First-principles data

r2SCAN run on ordered Mg0.8Cd0.2S [R3m, no. 160] finished: average electron effective mass = 0.28 m₀